N6ScZr5 [C2/m]
functional: r2SCAN+D3(BJ)
E_f: -2.09 eV per atom

MgCd4S5 [R3m]
functional: LDA
me*: 0.13 m_e

MnPd14Ag [P4/mmm], neutral Pd vacancy (site 2 of 5), 32-atom cell
functional: PBEsol
D(E) averaged from about 0.4 eV below to about 0.4 eV above EF: 1.327 states/eV per atom
DOS spin polarization near EF: 2.88 %
net spin magnetisation per cell: 11.72 μB
largest on-site spin moment: 4.024 μB

Ru2V5(001) surface [C2/m], 13.1 Å slab
functional: LDA
remark: doubtful: it includes the strain energy of another functional's geometry
specific surface energy: 3.37 J m⁻²

Au4CsO4Rb3 [Imm2]
functional: HSE06
D_calc: 6.737 g/cc
average nearest-neighbor distance: 2.325 Å
lattice parameter a: 5.990 Å
lattice parameter b: 10.18 Å
lattice parameter c: 10.04 Å
mean bond length at the Rb site for 4-fold coordination: 2.957 Å

CuIn2Se3Cl [P1]
functional: HSE06
calculated largest energy gap near the Fermi level: 1.656 eV
calculated E_gap (HOMO-LUMO): 1.656 eV

Ca2MgO3 [P-3m1]
functional: LDA
harmonic average of the effective mass of holes over crystal directions: 0.878 m_e

CaPtAs [P-6m2]
functional: OFR2
D(E) averaged from about 0.2 eV below to about 0.2 eV above EF: 0.454 states/eV per atom
Fermi velocity averaged over the Fermi surface: 6.100 10⁵ m/s

MnNi3(0001) surface [P6_3/mmc], 8.1 Å slab
functional: r2SCAN
D(E) averaged from about 0.2 eV below to about 0.2 eV above EF: 0.656 states/eV per atom
DOS spin polarization near EF: -48.16 %
largest on-site spin moment: 3.918 μB

Li2SSe3Ta2 [P3m1]
functional: LDA
calculated largest energy gap near the Fermi level: 0.621 eV
calculated E_gap (HOMO-LUMO): 0.621 eV

F6KPdRb2 [I4/m], neutral F self-interstitial (F_{i}), 30-atom supercell
functional: r2SCAN+SOC
D(E) averaged from about 0.4 eV below to about 0.4 eV above EF: 0.355 states/eV per atom

GeHgSe(110) surface [Pmn2_1], 16.6 Å slab
functional: r2SCAN
remark: doubtful: it includes the strain energy of another functional's geometry
specific surface energy: 0.20 J m⁻²